[PET-OMat-S (machine-learned potential)] CoNi₇ (Fm3̄m, no. 225): energy of mixing from Ni and Co in the Fm-3m structure = 3.111 meV/atom, Poisson's ratio (Hill average) = 0.290, longitudinal speed of sound in a polycrystal = 5.962 km/s, transverse speed of sound in a polycrystal = 3.244 km/s, elastic Debye temperature = 487.8 K